Calculated properties

Crystal, Symmetry, System, Theory, Result
HfLu2Au, P4/mmm, -, WC, electronic density of states near the Fermi level (within about 0.2 eV) 0.794 states/eV per atom; ⟨vF⟩ 3.642 10⁵ m/s
Ti2ZnAl3, No. 65, -, DFT-PBEsol, electronic density of states near the Fermi level (within about 0.2 eV) 0.511 states/eV per atom; Voigt–Reuss–Hill shear modulus 82.25 GPa; E_VRH 199.4 GPa; free-carrier plasma energy averaged over all directions 3.951 eV; ρ0λ averaged over transport directions 14.21 10⁻¹⁶ Ω m²; Hill-averaged Poisson ratio 0.212
HfPdCuGe2, No. 119, -, LAK, electronic density of states near the Fermi level (within about 0.2 eV) 0.241 states/eV per atom
ScRhPt2, No. 123, -2% uniaxial deformation along [100], HISS, electronic density of states near the Fermi level (within about 0.2 eV) 0.525 states/eV per atom; ⟨vF⟩ 6.207 10⁵ m/s; energy relative to the unstrained structure 4.400 meV/atom; uniaxial stress (tension positive) -4.781 GPa